DFT results

Sr2MgH6 (P-3m1) | HSE | calculated smallest direct gap: 4.15 eV | calculated band gap in the presence of spin-orbit coupling: 3.72 eV
EuGdAuTe3 (P21/m) | r²SCAN+rVV10 | magnitude of C_Q(Gd): 90.4 MHz | highest-frequency Gd NQR line: 52.0 MHz
Y6Se5 (C2/m) | r²SCAN+rVV10 | 4d-projected local density of states at the Fermi level per eV per yttrium atom: 0.78 | 4p-projected local density of states at the Fermi level per eV per selenium atom: 0.069
HoCo4B (P6/mmm) | r²SCAN (remark: 4f moments left out) | volume dependence of the magnetic moment, ∂ln m/∂ln V: 1.19 | bulk modulus (K): 170 GPa
SnAs2Se4 (Cmcm) | r²SCAN | average atomic basin volume of tin from Bader analysis: 25.6 Å³ | average atomic basin volume of arsenic from Bader analysis: 17.8 Å³ | average atomic basin volume of selenium from Bader analysis: 28.0 Å³
Cs2Au2VTe4 (C222) | r²SCAN+rVV10 | magnitude of C_Q(V): 2.04 MHz | highest-frequency V NQR line: 0.435 MHz | main component V_zz of the EFG tensor at Te: 19.5 ×10²¹ V/m² | (V_xx − V_yy)/V_zz at the Te site: 0.61
C10H14B2Cl4N2O4Pt (P-1) | r²SCAN+rVV10 | N 2p orbital occupancy per atom: 3.4 | barycentre of the filled part of the N 2p band referenced to the valence band edge E_v: -7.56 eV | H 1s orbital occupancy per atom: 0.6 | barycentre of the filled part of the H 1s band referenced to the valence band edge E_v: -6.99 eV | Pt 5d orbital occupancy per atom: 8.6 | barycentre of the filled part of the Pt 5d band referenced to the valence band edge E_v: -1.57 eV
CuSb2F12 (P-1) | r²SCAN+U+rVV10 | volume: 13 A^3/atom
ScTc2O8Cl (P-3m1) | r²SCAN | Cl 3p orbital occupancy per atom: 5.5 | barycentre of the filled part of the Cl 3p band referenced to the valence band edge E_v: -0.75 eV
Ti2Co3Ge2 (R3m) | r²SCAN | ε_2^inter(0.5 eV): 7.3 | ε_2^inter(0.75 eV): 13 | ε_2^inter(1 eV): 17 | ε_2^inter(1.25 eV): 11 | ε_2^inter(1.5 eV): 13 | ε_2^inter(2 eV): 25
TiAuZn (P63/mmc) | r²SCAN | B_0: 133 GPa
MgPt7Sn2P2 (I4/mmm) | r²SCAN | L*: 81 | a* value: 0.00 | CIE 1976 b* coordinate: 1 | CIELAB chroma: 1